Simulation summary

SevenNet-0 (machine-learned potential) predicts that NbO<sub>2</sub>F (Imma, orthorhombic) has a volume of 15.9 Å³/atom.